Computed values

the Al adatom on Al-terminated L12 Al3Sc(210), ideal cut, lowest-energy termination | r2SCAN meta-GGA (remark: not checked against measurements; this ideal face wouldn't be stable in equilibrium) | E_f^eff at 300 °C (relative to stoichiometric bulk) -0.35 eV
Nb atom adsorbed on Si-terminated C40-NbSi2(10-11), unreconstructed | DFT (PBEsol) (remark: not checked against measurements; its lowest form is Nb on Si's site plus Si adatom; may depend on the cell's size; uses lower magnetic states in which it wasn't relaxed; another, rearranged cut of this plane is lower; this ideal face wouldn't be stable in equilibrium) | E_f^eff at 300 °C (relative to stoichiometric bulk) 0.68 eV
vacant Si site on the (11-20) surface of C40-phase TaSi2 with mixed Si/Ta termination, non-reconstructed surface, lowest-γ termination | DFT (PBEsol) (remark: not checked against measurements; its lowest form is Si vacancy plus Si on Ta's site plus Ta on Si's site; this ideal face wouldn't be stable in equilibrium) | E_f^eff at 300 °C (relative to stoichiometric bulk) 1.40 eV
the Al vacancy on Al/V-terminated D022 Al3V(112), ideal cut | DFT (PBEsol) (remark: not checked against measurements; its lowest form is V vacancy plus V on Al's site; uses lower magnetic states in which it wasn't relaxed; this ideal face wouldn't be stable in equilibrium) | E_f^eff at 300 °C (relative to stoichiometric bulk) 1.21 eV
Si adatom on the Si/Ti-terminated (001) surface of FeB-type TiSi, non-reconstructed surface, lowest-γ termination | DFT (PBEsol) (remark: not checked against measurements; this ideal face wouldn't be stable in equilibrium) | E_f^eff at 300 °C (relative to stoichiometric bulk) 0.01 eV
single Ni adatom on the Al/Ni-terminated surface of the CsCl-type NiAl(211) slab, unreconstructed | RPBE (remark: not checked against measurements; its lowest form is Ni on Al's site plus Al adatom) | E_f^eff at 300 °C (relative to stoichiometric bulk) 0.58 eV
vacancy on the Al sublattice at the Al-terminated (110) facet of D0_22-ordered Al3Nb, non-reconstructed surface, lowest-γ termination | RPBE (remark: not checked against measurements) | E_f^eff at 300 °C (relative to stoichiometric bulk) 1.27 eV
tetragonal Al3Hf in I4/mmm, Hf_Al–V_Al defect complex, Strukturbericht D0_22 | DFT (PBEsol) (remark: the same calculation in r2SCAN missed its lab check on diffusion in compounds; its lowest form is Hf vacancy plus 2 × Hf on Al's site) | effective E_f of the defect in stoichiometric material at 300 °C 2.63 eV
titanium adatom on the silicon/titanium-terminated (001) face of C49-type TiSi2, unreconstructed | DFT (PBEsol) (remark: not checked against measurements; its lowest form is Ti on Si's site plus Si adatom; uses lower magnetic states in which it wasn't relaxed; this ideal face wouldn't be stable in equilibrium) | E_f^eff at 300 °C (relative to stoichiometric bulk) 1.63 eV
Zr vacancy on Al-terminated P6/mmm Zr4Al3(0001), non-reconstructed surface, lowest-γ termination | RPBE (remark: not checked against measurements; its lowest form is Al vacancy plus Al on Zr's site) | E_f^eff at 300 °C (relative to stoichiometric bulk) 2.99 eV
tetragonal CuAl2 in I4/mcm, Cu_Al–V_Al defect complex | DFT (PBEsol) (remark: the same calculation in r2SCAN missed its lab check on diffusion in compounds) | effective E_f of the defect in stoichiometric material at 300 °C 2.00 eV
the Cu vacancy on Al-terminated C2/m CuAl(11-1), top atoms shifted to the lowest form found in the cut's own cell, cell with β = 125° | DFT (PBEsol) (remark: not checked against measurements; its lowest form is Al vacancy plus Al on Cu's site; this form of the face wouldn't be stable in equilibrium) | E_f^eff at 300 °C (relative to stoichiometric bulk) -0.08 eV
single Si adatom on the Hf/Si-terminated surface of the FeB-type HfSi(110) slab, unreconstructed | DFT (PBEsol) (remark: not checked against measurements; another, rearranged cut of this plane is lower; this ideal face wouldn't be stable in equilibrium) | E_f^eff at 300 °C (relative to stoichiometric bulk) -0.31 eV
tetragonal Ta2Si in I4/mcm, interstitial tantalum | r2SCAN meta-GGA (remark: not checked against measurements; its lowest form is Ta on Si's site plus Si interstitial) | effective E_f of the defect in stoichiometric material at 300 °C 7.52 eV | complex binding energy (isolated defects minus complex) for Ta on Si's site and Si interstitial 1.44 eV
monoclinic Al8Mo3 in C2/m, Mo_Al–V_Al defect complex, cell_angle_beta 101 | r2SCAN meta-GGA (remark: this method missed its lab check on diffusion in compounds; uses lower magnetic states in which it wasn't relaxed) | effective E_f of the defect in stoichiometric material at 300 °C 2.69 eV
VSi2 in P6222, interstitial V | DFT (PBEsol) (remark: not checked against measurements) | effective E_f of the defect in stoichiometric material at 300 °C 5.59 eV